{"formula": "unsupported 8-cation-layer (011) slab cleaved from ferroelectric o-Hf0.5Zr0.5O2 (Pca21)", "case": "1:1 replacement of O with NH on both faces, 3 per face per 37 Å² cell, Hf and Zr occupying alternate planes, polar along c", "xc": "r2SCAN+rVV10", "remark": "not checked against measurements; includes the effect of the field from its faces' net charge; it may have no barrier to the lower form; only metastable", "excess stress per surface in the direction of the 5.25 Å cell edge (positive values tensile) [N/m]": 0.57, "excess stress per surface transverse to the 5.25 Å cell edge (positive values tensile) [N/m]": 6.22, "magnitude of the shear component of the excess stress per face along the 5.25 Å axis [N/m]": 0.03}